Simulation summary

According to r2SCAN, Al3Sb2Se [Immm] (on the lattice of Sc3Sb2Se) has a bulk modulus of 50 GPa. At the PET-MAD-S 1.6 (machine-learned potential) level, Ge<sub>3</sub>Sn<sub>2</sub>SiN<sub>8</sub> [No. 6] shows a bulk modulus of 138 GPa. According to HSE06, Zr<sub>6</sub>CSn [No. 148] has a bulk modulus of 114 GPa. At the EAM (force field) level, Co<sub>5</sub>Cu<sub>3</sub> [No. 166] shows a bulk modulus of 158 GPa. According to MACE-MPA-0+D3(BJ) (machine-learned potential), SrBi2S4 [Cmcm] has a bulk modulus of 61 GPa. At the PET-OMAD-S (machine-learned potential) level, Ga<sub>6</sub>AlPSb<sub>6</sub> [No. 44] shows a bulk modulus of 52 GPa. At the PBEsol level, B<sub>2</sub>PAs [No. 122] shows a bulk modulus of 155 GPa. At the SevenNet-l3i5 (machine-learned potential) level, PtNi<sub>15</sub> [No. 187] shows a bulk modulus of 218 GPa.